Simulation summary

crystal; space group; case; functional; remark; result
monoclinic ZrO2; P21/c; Co replacing Zr, charge 0, spin 5/2, about C1 symmetry, nucleus: O with 1 Co at 2.07 Å and 3 Zr at 2.16 to 2.28 Å, 2.07 Å from the atom with the most spin; r²SCAN on HSE06 geometries; in a test radical the isotropic part was over 25% off the all-electron value; "isotropic ¹⁷O HFCC -10.8 MHz; A_dip(¹⁷O) (A∥ = A_iso + 2A_dip) -3.44 MHz"
B1 MgO; -; complex formed by an O monovacancy and Na replacing Mg, charge 0, spin 1/2, about C4v symmetry, nucleus: O with 6 Mg at 2.09 to 2.11 Å, 4.66 Å from the atom with the most spin, mean of 4 alike; DD-PBE0 on HSE06 geometries; -; "isotropic ¹⁷O HFCC -1.12 MHz; A_dip(¹⁷O) (A∥ = A_iso + 2A_dip) -0.14 MHz; ¹⁷O quadrupole coupling constant -0.04 MHz; site spin magnetisation (Voronoi-cell integration) 0.001 electrons"
monoclinic HfO2; P21/c; Mg on Hf's site next to Y on Hf's site, charge 0, spin 1/2, about C1 symmetry, nucleus: O with 3 Hf at 2.06 to 2.12 Å, 2.56 Å from the atom with the most spin; PBEsol on HSE06 geometries; -; "isotropic ¹⁷O HFCC -6.88 MHz; A_dip(¹⁷O) (A∥ = A_iso + 2A_dip) -11.1 MHz; ¹⁷O quadrupole coupling constant -0.90 MHz; site spin magnetisation (Voronoi-cell integration) 0.069 electrons"
β-Ga2O3; -; Sb replacing Ga, charge +1, spin 1/2, on the Ga site with 6 O at a mean 2.00 Å, about Cs symmetry, nucleus: O with 3 Ga at 1.89 to 2.12 Å and 1 Sb at 2.17 Å, 2.17 Å from the atom with the most spin, mean of 2 alike; PBEsol on HSE06 geometries; this charge is never the stable one; "isotropic ¹⁷O HFCC -83.6 MHz; A_dip(¹⁷O) (A∥ = A_iso + 2A_dip) -11.4 MHz; ¹⁷O quadrupole coupling constant -2.11 MHz; site spin magnetisation (Voronoi-cell integration) 0.079 electrons"
HfZrO4; Pc; La on Hf's site next to Y on Zr's site, polar orthorhombic phase, Hf and Zr in alternate (001) planes, charge -1, spin 1/2, about C1 symmetry, nucleus: O with 1 Hf at 2.02 Å, 1 Zr at 2.15 Å, 1 O at 2.28 Å and 1 La at 2.53 Å, 2.28 Å from the atom with the most spin; PBEsol on HSE06 geometries; "this charge is never the stable one; the defect's images may have set the spin's place"; "isotropic ¹⁷O HFCC -28.5 MHz; A_dip(¹⁷O) (A∥ = A_iso + 2A_dip) -55.5 MHz; ¹⁷O quadrupole coupling constant -5.43 MHz; site spin magnetisation (Voronoi-cell integration) 0.361 electrons"
hexagonal GeO2; -; Y replacing Ge, charge +1, spin 1, about C1 symmetry, nucleus: O with 1 Ge at 1.71 Å and 1 Y at 2.07 Å, 2.78 Å from the atom with the most spin; r²SCAN on HSE06 geometries; "a lower, rearranged state exists; the ground state is unsure; in a test radical the isotropic part was over 25% off the all-electron value"; "isotropic ¹⁷O HFCC -12.7 MHz; A_dip(¹⁷O) (A∥ = A_iso + 2A_dip) -5.15 MHz"
low quartz (SiO2); -; complex formed by S replacing O and Hf replacing Si, charge +3, spin 1/2, about C1 symmetry, nucleus: O with 2 Si at 1.59 to 1.64 Å, 3.89 Å from the atom with the most spin; DD-PBE0 on HSE06 geometries; -; "isotropic ¹⁷O HFCC -2.67 MHz; A_dip(¹⁷O) (A∥ = A_iso + 2A_dip) -0.59 MHz; ¹⁷O quadrupole coupling constant -5.79 MHz; site spin magnetisation (Voronoi-cell integration) 0.003 electrons"
HfSiO4; I41/amd; B on Si's site next to F on O's site, charge +1, spin 1/2, about Cs symmetry, nucleus: O with 1 B at 1.35 Å and 2 Hf at 2.19 to 2.31 Å, 2.41 Å from the atom with the most spin, mean of 2 alike; PBEsol on HSE06 geometries; -; "isotropic ¹⁷O HFCC -3.14 MHz; A_dip(¹⁷O) (A∥ = A_iso + 2A_dip) -15.4 MHz; ¹⁷O quadrupole coupling constant -2.38 MHz; site spin magnetisation (Voronoi-cell integration) 0.096 electrons"
rutile SnO2; P42/mnm; complex formed by N replacing O and Al replacing Sn, charge -1, spin 1/2, about C2v symmetry, nucleus: O with 3 Sn at 2.06 to 2.08 Å, 2.99 Å from the atom with the most spin, mean of 4 alike; r²SCAN on HSE06 geometries; in a test radical the isotropic part was over 25% off the all-electron value; "isotropic ¹⁷O HFCC -2.46 MHz; A_dip(¹⁷O) (A∥ = A_iso + 2A_dip) -2.24 MHz"
θ-Al2O3; C2/m; complex formed by a H interstitial and N replacing O, charge +1, spin 1/2, on the O site with 3 Al at a mean 1.79 Å, about C1 symmetry, nucleus: O with 3 Al at 1.75 to 1.89 Å, 2.6 Å from the atom with the most spin; DFT-HSE06; this charge is never the stable one; "isotropic ¹⁷O HFCC -22.1 MHz; A_dip(¹⁷O) (A∥ = A_iso + 2A_dip) -9.64 MHz; ¹⁷O quadrupole coupling constant 3.18 MHz; electric field gradient asymmetry parameter 0.41; site spin magnetisation (Voronoi-cell integration) 0.055 electrons; spin-up minus spin-down s occupation in the atom's PAW sphere 0.003 electrons"
monoclinic InGaZnO4; P2/m; vanadium replacing Ga, Ga and Zn ordered in rows, charge 0, spin 1, about Cs symmetry, nucleus: O with 1 Ga at 1.88 Å, 1 V at 1.93 Å and 1 Zn at 2.00 Å, 1.93 Å from the atom with the most spin, mean of 2 alike; r²SCAN on HSE06 geometries; in a test radical the isotropic part was over 25% off the all-electron value; "isotropic ¹⁷O HFCC 1.02 MHz; A_dip(¹⁷O) (A∥ = A_iso + 2A_dip) -2.33 MHz"
cubic Y2O3; Ia-3; interstitial O next to interstitial O, charge -1, spin 1/2, about C1 symmetry, nucleus: O with 1 O at 2.22 Å and 4 Y at 2.26 to 2.36 Å, 2.22 Å from the atom with the most spin; DFT-HSE06; this charge is never the stable one; "isotropic ¹⁷O HFCC -71.2 MHz; A_dip(¹⁷O) (A∥ = A_iso + 2A_dip) -60.0 MHz; ¹⁷O quadrupole coupling constant -5.96 MHz; electric field gradient asymmetry parameter 0.23; site spin magnetisation (Voronoi-cell integration) 0.372 electrons; spin-up minus spin-down s occupation in the atom's PAW sphere 0.011 electrons"
zincite (ZnO); -; complex formed by S replacing O and Ag replacing Zn, charge 0, spin 1/2, about C3v symmetry, nucleus: O with 4 Zn at 2.01 to 2.02 Å, 2.67 Å from the atom with the most spin; PBEsol on HSE06 geometries; -; "isotropic ¹⁷O HFCC -25.8 MHz; A_dip(¹⁷O) (A∥ = A_iso + 2A_dip) -4.50 MHz; ¹⁷O quadrupole coupling constant -0.63 MHz; site spin magnetisation (Voronoi-cell integration) 0.033 electrons"
diamond cubic Si; Fd-3m; Te on Si's site next to interstitial O, charge +1, spin 1/2, about Cs symmetry, nucleus: O with 2 Si at 1.60 to 1.63 Å, part of the defect, 4.02 Å from the atom with the most spin; r²SCAN on HSE06 geometries; "probably depends on the cell's size; in a test radical the isotropic part was over 25% off the all-electron value"; "isotropic ¹⁷O HFCC -0.01 MHz; A_dip(¹⁷O) (A∥ = A_iso + 2A_dip) -0.64 MHz"
A-La2O3; -; complex formed by the O self-interstitial and Hf replacing La, charge 0, spin 1/2, about Cs symmetry, nucleus: O with 1 O at 2.13 Å and 5 La at 2.42 to 2.97 Å, with the most spin; r²SCAN on HSE06 geometries; "this charge is never the stable one; in a test radical the isotropic part was over 25% off the all-electron value"; "isotropic ¹⁷O HFCC -118 MHz; A_dip(¹⁷O) (A∥ = A_iso + 2A_dip) -73.3 MHz"
rutile TiO2; P42/mnm; Ni on Ti's site, charge -1, spin 1/2, about C2h symmetry, nucleus: O with 2 Ti at 1.87 Å and 1 Ni at 2.05 Å, 2.05 Å from the atom with the most spin, mean of 2 alike; DD-PBE0 on HSE06 geometries; -; "isotropic ¹⁷O HFCC -60.4 MHz; A_dip(¹⁷O) (A∥ = A_iso + 2A_dip) -8.30 MHz; ¹⁷O quadrupole coupling constant -2.46 MHz; site spin magnetisation (Voronoi-cell integration) 0.054 electrons"